DFT results

Formula  Space group  Case  Functional  Remark  Result
polar o-ZrO2 with 18.8% of the cations replaced by Gd and 4.69% of the O sites left vacant as compensation  -  no applied stress, one SQS realization with cell contents Zr26Gd6O61  HSE  the polar phase is strongly distorted; a more distorted form of the stress-free polar phase is lower  average clamped static dielectric constant 27.4; κ along the long axis a (static, fixed strain) 23.8; static dielectric constant along b at fixed strain 26.5; static dielectric tensor component ε_33 at fixed strain, with 3 along the polar axis c 32.1
gaseous PbF⁻  -  triplet, anion of: lead monofluoride  r2SCAN-D4//ωB97X-D3(BJ)  the singlet is spin-contaminated, so the true gap is probably about twice this  singlet–triplet splitting ΔE_ST (singlet minus triplet, no ZPE) 0.20 eV
Si0.5Ge0.5(100)-(2×1), with one F on each dimer atom  -  etch step F(g) → F (on the site's own Si), with the surface's Ge-Si (the named bond) parted (the first reaction of F• near the Si-Ge dimer bond of (*Ge)2(*GeF)SiF), at a site where one Si atom starts bonded to F at 1.59, Ge at 2.38, Ge at 2.39, Ge at 2.46 Å, 1.22 nm² cell  r2SCAN+rVV10  this method missed its lab check on barriers; a barrierless path may exist; a lower path may exist; another bond may react more easily; its electronic state is in doubt; one random arrangement of the alloy; semilocal DFT tends to lower or remove radicals' barriers; the etchant has already bound at the start; the saddle may be that of another motion  ΔE‡ relative to the initial state 0.38 eV; transition-state energy relative to the separated reactants -2.61 eV
ZnGaInO4  P2/m  (Hf_In + Li_Zn) complex, cation-ordered structure, lowest-energy configuration for each charge state  DD-r2SCAN  not checked against measurements  relaxation volume in charge state 0 -3.7 Å3; strain derivative of the formation energy in charge state 0 under tensile biaxial strain in the (001) plane 2 meV/%; dE_f/dε (uniaxial stress ∥ [100], tensile ε > 0, q = 0) -13 meV/%
the gas-phase dissociative ionization e⁻ + AlCl2(NH3) → AlCl(NH3)⁺ + Cl + 2 e⁻  -  -  r2SCAN-D4//ωB97X-D3(BJ)  not checked against measurements  thermodynamic threshold energy at 0 K 11.00 eV
Si(001)-(2×1) surface terminated with hydrogen except at the reaction site  -  band of the rock of SiH3 bonded to Ge (2 modes per cell) at the reacting site after the step SiH3CH3(g) → SiH3* + CH3* (at neighbouring atoms of two dimers in one row (bare Ge and bare Ge)), simulation cell of 2.4 nm²  GGA-PBEsol  the product may have lower forms  mean harmonic wavenumber weighted by IR intensity 480 1/cm
C  Fd-3m  recoiling C atom, bonded to 4 C, 184-atom cell at 0 K, kicked along [0.69 1 -0.38], 54° from pointing at a bonded neighbour, on a line that passes 0.8 Å from the C atom 4.3 Å ahead  r2SCAN molecular dynamics  not checked against measurements; from the kinematics of one head-on collision with a free atom  lowest Xe ion impact energy that can deliver the threshold recoil for any residual damage 146 eV; knock-on threshold E_th (incident electron energy, any stable defect) 204 keV
+2 charged peroxide defect (self-trapped holes) in amorphous indium gallium zinc oxide (In:Ga:Zn = 2:1:1)  -  on atoms within a few Å of an O site at the top of the valence band, originally bonded to Zn at 1.90 Å, Ga at 1.97 Å, In at 2.05 Å, Fermi level at the conduction band minimum, against the perfect film  r²SCAN  a learned potential made the glass; not checked against measurements, and a related check on crystals missed; one site in one model; the holes would rather be in the valence band  defect formation energy, q = +2 2.65 eV
gas-phase reaction Al(CH3)BrCl → AlBr + CH3Cl  -  -  r2SCAN-D4//PBE0-D3(BJ)  the same calculation in ωB97M-V missed its lab check on main-group barriers; the program warned about an electronic state  single-step activation enthalpy at 298 K 411.8 kJ/mol
trisilylamine adsorbed on bare TiN(111), ending in Ti  -  coverage 1.08 per nm², intact  vdW-DF2  the same calculation in r2SCAN+rVV10 missed its lab check; may include a change of the slab's magnetic state; at best metastable, as a reacted form is lower in r2SCAN+rVV10  E_ad (negative values indicate attraction to the surface) -4.38 eV
*CCHCHCO → *CCCHCO + *H over Mo(110)  -  -  r2SCAN+rVV10//rev-vdW-DF2  not checked against measurements  surface reaction energy ΔE, each adsorbate in its own cell 0.01 eV
Al2Cu  I4/mcm  point defect W_Al, chemical potentials bounded by the elemental phases or spontaneous vacancy formation, competing compounds not considered  PBEsol on r2SCAN geometries  not checked against measurements  dissolution energy of W from bulk W (Cu-rich) 1.10 eV; dissolution energy of W from bulk W (Al-rich) 1.36 eV